DFT results

CoNi3Au2Sn8 (Pm) was studied in r2SCAN meta-GGA, where its ⟨d_NN⟩ (Ni site, 8-fold coordination) equals 2.654 Å. Within DFT-LDA, TiPt2SSe5 (P3m1) (remark: doubtful: it includes the strain energy of another functional's geometry) is found to have an E_form of -0.64 eV atom⁻¹. SbICl6 (P-421m) was studied in DFT-LDA, where its calculated smallest valence-to-conduction band gap at the same k-point equals 0.604 eV. C2H4P4 (Cc) was studied in TPSSh, where its calculated smallest valence-to-conduction band gap at the same k-point equals 1.967 eV.